r2SCAN+rVV10 run on scandium zirconium antimonide ScZr2Sb [No. 82], (110) slab finished: E_vac − E_F = 3.3 eV
r²SCAN run on Sc3PN(121) slab [No. 62] finished: E_vac − E_F = 2.8 eV